Si atom at an interstitial site inside a suspended 2H-MoS2 monolayer by HSE => stable defect charge q (EF = midgap) 0.00 e, upper end of the range of stable charges 1 e, lowest thermodynamically stable charge state 0.00 e
substitutional H on the N site (H_N) in freestanding monolayer h-BN by HSE => stable defect charge q (EF = midgap) 0.00 e, upper end of the range of stable charges 1 e, lowest thermodynamically stable charge state -1 e
H_ad–Cr_W complex, free-standing 2H-phase WS2 single layer by r²SCAN+rVV10 => stable defect charge q (EF = midgap) 0.00 e
substitutional defect Se_S in an unsupported 1T-PtS2 sheet one monolayer thick by dielectric-dependent range-separated hybrid r²SCAN (remark: a charge is only barely stable) => stable defect charge q (EF = midgap) 0.00 e, upper end of the range of stable charges 1 e, lowest thermodynamically stable charge state 0.00 e